r2SCAN predicts that La2Ir3GaSi4 (P-4m2) has a density of states within about 0.2 eV of the Fermi level of 0.584 states/eV per atom.